Task: estimate the r²SCAN+rVV10 result for an isolated Cl atom on suspended monolayer h-BN with one B monovacancy.
Answer: zero-point correction to the barrier to pass through the sheet from where it lands 0.01 eV